Computed values

compound; space group; case; functional; remark; result
orthorhombic RuCoAl; Cmcm, #63; +0.8% (001) biaxial strain; PET-OMat-S (machine-learned potential); without LO-TO splitting; highest phonon wavenumber at q = 0 (without LO–TO splitting) 399 cm⁻¹
trigonal Ru2NiAl3; P-3m1, #164; +4.5% (0001) biaxial strain; vdW-DF3-opt2; -; volume per atom 13.8 A^3/atom
hexagonal Rb4Na2PAs; P-6m2, #187; -; HSE06; -; ΔEf -0.31 eV per atom
rhombohedral Ca2RhPt3; R-3m, #166; -; PBEsol; without LO-TO splitting; highest phonon wavenumber at q = 0 (without LO–TO splitting) 245 cm⁻¹